First-principles data

InCd2AuSe4 (Cm, monoclinic)
functional: PET-OMat-S (machine-learned potential)
atomic volume: 29.4 Å^3/atom

SnCu4Ag (F-43m, cubic)
functional: LDA
atomic volume: 13.6 Å^3/atom

Mg4S3O5 (R3, rhombohedral)
functional: r²SCAN
remark: doubtful
conduction-band effective mass: 1.32 m_e

InPt2Cd (Pmm2, orthorhombic)
functional: HISS
min. optical phonon freq. at Γ (imag. as negative): 25.54 cm-1